Calculated properties

At the RPBE//rev-vdW-DF2 level, the reaction Ru(acac)2(CO)2(g) + 6 H2O(g) → Ru(s) + 12 CO(g) + 13 H2(g) (acac: acetylacetonate) (remark: this method missed its lab check, putting depositions too far uphill) shows an E_elec(products) − E_elec(reactants) of 16.16 eV, a reaction free energy at 200 °C with each gas at 1 bar of 1.16 eV, a reaction free energy at 300 °C with each gas at 1 bar of -1.30 eV and a reaction free energy at 400 °C with each gas at 1 bar of -3.77 eV.

According to rev-vdW-DF2, the reaction 3 Al(CH3)3(g) + 1/2 [RhCl3]2(g) + 3/2 H2(g) → Rh(s) + 3 Al(CH3)2Cl(g) + 3 CH4(g) (remark: this method missed its lab check, putting depositions too far uphill) has an E_elec(products) − E_elec(reactants) of -7.29 eV, a reaction free energy at 200 °C with each gas at 1 bar of -7.44 eV, a reaction free energy at 300 °C with each gas at 1 bar of -7.52 eV and a reaction free energy at 400 °C with each gas at 1 bar of -7.59 eV.

At the rev-vdW-DF2 level, the reaction Mo(C6H6)(CO)3(g) + 3/2 (CH3)2NNH2(g) → Mo(s) + C6H6(g) + 3/2 HN(CH3)2(g) + 3/2 CO2(g) + 3/2 HCN(g) (remark: this method missed its lab check, putting depositions too far uphill) shows an E_elec(products) − E_elec(reactants) of -0.39 eV, a reaction free energy at 200 °C with each gas at 1 bar of -2.59 eV, a reaction free energy at 300 °C with each gas at 1 bar of -3.01 eV and a reaction free energy at 400 °C with each gas at 1 bar of -3.43 eV.

At the r²SCAN+rVV10//rev-vdW-DF2 level, the reaction Ir(Me-amd)(CO)2(g) + 1/4 O2(g) → Ir(s) + CH3NC(CH3)NCH2(g) + 2 CO(g) + 1/2 H2O(g) (Me-amd: N,N'-dimethylacetamidinate) (remark: this method missed its lab check, putting depositions too far uphill) shows an E_elec(products) − E_elec(reactants) of 1.48 eV, a reaction free energy at 200 °C with each gas at 1 bar of -0.22 eV, a reaction free energy at 300 °C with each gas at 1 bar of -0.54 eV and a reaction free energy at 400 °C with each gas at 1 bar of -0.85 eV.